First-principles data

Formula; System; Method; Remark; ²H quadrupolar coupling constant (C_Q) [MHz]; ηQ
a-InZnO (In:Zn = 1:3); "H atom (neighbours Zn at 1.71 Å (which has 3 O), In at 1.80 Å (5 O); nearest O at 2.51 and 2.54 Å; H at 2.09 Å) at an O vacancy holding two H (charge 0; as two H on metals; the missing O was bonded to 3 In and 1 Zn; nearest metals In at 2.1 Å, Zn at 2.1 Å, In at 2.2 Å, In at 2.6 Å and Zn at 2.9 Å)"; LAK on r2SCAN geometries; "such values missed their lab check, which had only other elements; a learned potential made the glass"; 0.072; 0.24
a-InZnO (In:Zn = 1:5); "H atom (of a hydroxyl; nearest O at 1.021 and 1.52 Å; its O has Zn at 2.00 Å (which has 3 O), Zn at 2.01 Å (4 O), Zn at 2.02 Å (4 O)) at interstitial H (charge -1; as a hydroxyl; nearest metals Zn at 2.4 Å, Zn at 2.5 Å, Zn at 2.5 Å, Zn at 2.6 Å and Zn at 2.7 Å)"; LAK on r2SCAN geometries; "such values missed their lab check, which had only other elements; a learned potential made the glass; metals trap two of the electrons, and in HSE06 such forms are almost never as stable as charge +1; includes a lasting rearrangement of the glass"; 0.140; 0.11
amorphous InGaZnO_x (In/Ga/Zn molar ratio 1/1/2); "H atom (neighbours Zn at 1.67 Å (which has 3 O), Zn at 1.86 Å (5 O), In at 2.15 Å (4 O); nearest O at 2.46 and 2.50 Å) at interstitial H (charge -1; as H on metal; nearest metals Zn at 1.7 Å, Zn at 1.9 Å, In at 2.2 Å, Zn at 2.7 Å and Ga at 3.5 Å)"; LAK on r2SCAN geometries; "such values missed their lab check, which had only other elements; a learned potential made the glass; usually not the lowest form at this charge"; 0.044; 0.44
amorphous-phase InGaZnO4; "H atom (of a hydroxyl; nearest O at 0.973 and 1.95 Å; its O has Zn at 2.02 Å (which has 5 O), Zn at 2.06 Å (5 O), In at 2.22 Å (6 O)) at interstitial H (charge -1; as a hydroxyl; nearest metals Zn at 2.4 Å, Zn at 2.5 Å, Ga at 2.5 Å, Ga at 2.5 Å and In at 2.8 Å)"; HSE06 on r2SCAN geometries; "such values missed their lab check, which had only other elements; a learned potential made the glass; metals trap two of the electrons, and in HSE06 such forms are almost never as stable as charge +1"; 0.266; 0.04